Calculated properties

hydroxylated m-HfO2(-111) with 2.3 terminal and 2.3 bridging OH groups per nm², reaction O-H* + TaCl5 → O-TaCl4* + HCl (first ligand exchange), A = 1.31 nm² per surface cell by rev-vdW-DF2//r2SCAN+rVV10 (remark: r2SCAN+rVV10 missed its lab check on barriers; other bonds change too; the saddle may be that of another motion) => ΔE‡ (from the adsorbed state) 1.13 eV, E_TS relative to separated reactants -1.49 eV, E_a,rev (from an intermediate) 0.23 eV, ΔE‡_overall, largest rise from any state to a subsequent one, desorption step included 1.64 eV
Si dangling bond (Ge, O, Si back bonds) near the interface in HfO2/SiO2/Si0.75Ge0.25(001) strained to match Si, 0.6 Å into the Si0.75Ge0.25 from interface 1, the upper (001) face of Si0.75Ge0.25 against SiO2, total charge 0, reaction: Si-F + H2O → Si-OH + HF by HISS + transition-state theory with a kT/h prefactor (remark: one path at one site in one model; the molecule starts bonded to another atom; more than one step, with one saddle converged; not checked against measurements) => common logarithm of the forward rate coefficient in s⁻¹, with zero-point correction, at 125 °C -30.7, common logarithm of the forward rate coefficient in s⁻¹, with zero-point correction, at 400 °C -12.6
gas-phase dissociative ionization e⁻ + Si(vinyl)2 → Si(vinyl)⁺ + C2H3 + 2 e⁻ by r2SCAN-D4//ωB97X-D3(BJ) (remark: not checked against measurements) => thermochemical threshold at 0 K 10.28 eV
BaZn2 [C2/c], r2SCAN structure, axes c < b < a by DFT-PBEsol (remark: in the main functional it relaxed into a higher symmetry) => average carrier speed at the Fermi level 5.17 ×10⁵ m/s
β-Si3N4(0001) with 6.0 OH and 6.0 NH per nm², reaction O-H* + Ru(PhEt)(Et-chd) → O-Ru(Et-chd)(PhEt·H)* (Ru(PhEt)(Et-chd) = (1-ethyl-1,4-cyclohexadiene)(ethylbenzene)ruthenium), 1.50 nm² cell, gas at 10 Pa by transition-state theory on r2SCAN+rVV10 (remark: this method missed its lab check on sticking probabilities; a lower path may exist; the product can fall back, so it assumes a further step that takes 1 s; the slab has a lower form; with estimated vibrations) => log10(net TOF / s⁻¹) at 150 °C, without competing reactions -15.4, log10(net TOF / s⁻¹) at 250 °C, without competing reactions -15.6, log10(net TOF / s⁻¹) at 350 °C, without competing reactions -15.7, log10(net TOF / s⁻¹) at 450 °C, without competing reactions -15.7
interstitial H near the SiO2/4H-SiC interfaces on both polar faces, 1.0 Å into the 4H-SiC from interface 1, the Si face, (0001), of 4H-SiC against SiO2, bonded to 1 C + 1 Si at charge +1, bonded to 3 Si at charge -1 by TASK (remark: one site in one model; shallow levels aren't counted; its depth differs with its charge) => favored charge state with the Fermi energy at the 4H-SiC VBM 1 e, stable charge state at the CBM of 4H-SiC -1 e
amorphous SiO2 with 4.1 OH groups/nm², C atom (in C2H8N, which has no bond to the surface; bonded to 3 H and N; one of 2 alike) of reacted HNMe2 (turned into C2H8N (with H from the slab, with no bond to the surface)), at a coverage of 0.69/nm² by PBEsol ΔSCF on r2SCAN+rVV10 geometries (remark: its lab check passed, but had no case like this; one small patch, and a learned potential made the glass; the surface is metastable, as it has a lower form; other products may be lower) => carbon 1s ionisation energy referred to the adsorbate-free surface's vacuum level after calibration against a single measured line 292.13 eV
bare MgO(100), Cl atom (bonded to Mo, and to Mg of the surface) of intact adsorbed MoO2Cl2, coverage 0.71 per nm² by PBEsol ΔSCF on r2SCAN+rVV10 geometries (remark: not checked against measurements; a bond of the surface opens) => chemical shift ΔE_b of the chlorine 2p3/2 binding energy relative to chlorine bonded to molybdenum in MoO2Cl2 vapour -3.31 eV
CH3N on Ni-terminated δ-Ni2Si(100), indexed with b < a < c by optB88-vdW//rev-vdW-DF2 (remark: the same calculation in rev-vdW-DF2 missed its lab check) => formation energy (gas-phase references: CH4, NH3, H2) 0.76 eV
lanthanum-doped wurtzite GaN (33.3% of cation sites), (0001) epitaxial film, +3% biaxial strain, alloy modeled by one Ga32La16N48 SQS by DFT (LDA) (remark: not checked against measurements) => c-axis longitudinal acoustic velocity with piezoelectric stiffening 5.83 km/s
isolated Cd⁰–Bi⁰ atom pair, lowest state found, impact parameter b = 0, vs. E_cm by scalar-relativistic ωB97M-V (remark: not checked against measurements) => distance of closest approach r_0 at E = 300 eV 1.035 Å, distance of closest approach r_0 at E = 1000 eV 0.773 Å, distance of closest approach r_0 at E = 3000 eV 0.568 Å
decomposition of surface-bound CH3CHNHCH3 to surface-bound CH3CNHCH3 and hydrogen adatom on Rh(111) by harmonic transition-state theory on RPBE//rev-vdW-DF2 => log₁₀ of the forward rate constant k_f (s⁻¹) at 200 °C 7.2, log₁₀ of the forward rate constant k_f (s⁻¹) at 300 °C 8.2, log₁₀ of the forward rate constant k_f (s⁻¹) at 400 °C 8.8, log10(k_rev/s⁻¹) at 300 °C, per site at unit coverages 6.8
vapor-phase addition reaction between Nb((CH3)3CN)(N(CH3)2)3 and NH3 that yields Nb((CH3)3CNH)(N(CH3)2)3(NH2) by ωB97M-V//ωB97X-D3(BJ) (remark: not checked against measurements) => enthalpy of reaction at 298 K -15.0 kJ mol⁻¹, reaction Gibbs free energy (T = 100 °C, p = 1 bar) 44.1 kJ mol⁻¹, reaction Gibbs free energy (T = 200 °C, p = 1 bar) 59.3 kJ mol⁻¹, reaction Gibbs free energy (T = 300 °C, p = 1 bar) 74.2 kJ mol⁻¹, reaction Gibbs free energy (T = 400 °C, p = 1 bar) 88.7 kJ mol⁻¹
(111) surface of iridium with 25% of its fcc hollows occupied by oxygen in a 2×2 superstructure, W atom (bonded to 6 F, and to O of the surface) of intact adsorbed WF6, at a coverage of 0.98/nm² by PBEsol ΔSCF on r2SCAN+rVV10 geometries (remark: its lab check passed, but had no case like this; partly dissociated, with a bond stretched by over 18%; its calibration, in a metal, may not carry over; a bond of the surface opens; less sure for a transition metal in a compound) => W 4f7/2 core-level binding energy (CLBE, Fermi-level reference, aligned to one measured peak) 34.44 eV
clean ruthenium (0001) surface, reaction benzotriazole → C6H4N3* + H* (by N-H scission), A = 1.01 nm² per cell by r2SCAN+rVV10 => transition-state Bader charge of the reacting Ru atom 0.12 e, transition-state Bader charge of the reacting N atom -0.69 e, transition-state Bader charge of the reacting H atom 0.13 e
otherwise clean Si(001)-2x1 strained in plane by −3.0%, reaction GeH3* → GeH2* + H* (decomposition of an adsorbed fragment; the group's H moves to a surface Si atom that is two bonds from its site, and its Ge atom bonds to a surface Si atom that is bonded to its site) at the two atoms of one dimer (Si-GeH3 and Si-H), A = 2.22 nm² per surface cell by r2SCAN+rVV10 (remark: not checked against measurements; a bare dimer is flat rather than buckled in some state; a state with two lone dangling bonds may have a lower, spin-polarized form) => ΔE_rxn -0.04 eV
gaseous IrMeF3, name: trifluoro(methyl)iridium by ωB97M-V//ωB97X-D3(BJ) (remark: not checked against measurements) => VDE of the anion 4.19 eV
clean Ge-terminated Si(001)-(2×1) (three Ge layers), reaction PH3(g) → PH2* + H* (dissociative adsorption) at the two atoms of one dimer (bare Ge and bare Ge), A = 2.36 nm² per surface cell by RPBE//r2SCAN+rVV10 (remark: r2SCAN+rVV10 missed its lab check on barriers) => ΔE‡ (from the adsorbed state) 0.95 eV, E_TS relative to separated reactants 0.57 eV, energy barrier of the reverse step 1.33 eV
phosphosilicate glass with one P to eight Si (modelled as Si32P4O74), reaction Si-O + H2O → Si-OH + H-O of one molecule with one Si-O bond, at one 1.62 Å bond picked as typical, with the attacked Si bonded to 4 O, and the leaving O to 2 Si at an angle of 137° to the bond by r2SCAN on r2SCAN+rVV10 geometries (remark: the same calculation in r2SCAN+rVV10 missed its lab check on reaction energies; the glass is a bond-switching model; includes a lasting rearrangement of the glass) => reaction energy relative to the gas-phase molecule and the pristine glass (negative = exothermic) 0.32 eV
isolated Bi adatom on an unsupported 1T-ZrS2 monolayer by r2SCAN+rVV10 + spin-orbit coupling (remark: its spin or shape changed in this method; such values missed their lab check) => trap level E_t − E_v (+2/+1) 0.40 eV, trap depth E_c − E_t (+2/+1) 1.10 eV, ε(+2/+1) vs. vacuum -6.36 eV, trap level E_t − E_v (+1/0) 1.28 eV, trap depth E_c − E_t (+1/0) 0.22 eV, ε(+1/0) vs. vacuum -5.48 eV
gas-phase reaction GaMe2F → GaMeF + Me by CCSD(T)//PBE0-D3(BJ) (remark: not checked against measurements) => BDE_298 318.5 kJ mol⁻¹
adsorbate-free Cu(100), surface Cu atom (bonded to 8 Cu, and to C of the adsorbate; 0.1 Å above the adsorbate-free surface's top heavy atom) beside intact adsorbed pyridine, at a coverage of 0.99/nm² by PBEsol ΔSCF on r2SCAN+rVV10 geometries (remark: its lab check passed, but had no case like this) => Cu 2p3/2 core-level binding energy (CLBE, Fermi-level reference, aligned to one measured peak) 932.77 eV, Cu 2p3/2 relative binding energy (substrate line set to zero) -0.04 eV
decomposition of surface-bound CH3N(CH3)CH2CN(CH3)CH3 to surface-bound CH3N(CH2)CH2CN(CH3)CH3 and hydrogen adatom on Ni(111) by harmonic transition-state theory on r2SCAN+rVV10//rev-vdW-DF2 (remark: the same calculation in rev-vdW-DF2 missed its lab check on barriers) => log₁₀ of the forward rate constant k_f (s⁻¹) at 200 °C 5.7, log₁₀ of the forward rate constant k_f (s⁻¹) at 300 °C 7.0, log₁₀ of the forward rate constant k_f (s⁻¹) at 400 °C 7.9, log10(k_rev/s⁻¹) at 300 °C, per site at unit coverages 5.7
O-decorated asymmetric Σ75 (3 -4 0)/(2 -11 10) grain boundary (52.2°) in bcc Mo, lowest-energy decoration found, 5.37 solute atoms per nm² by DFT-r2SCAN (remark: a lower structure may exist) => shortest O–Mo interatomic distance 2.02 Å, average Bader partial charge on solute oxygen atoms -1.21 e, ⟨V_Voronoi⟩ of solute O 11.8 Å^3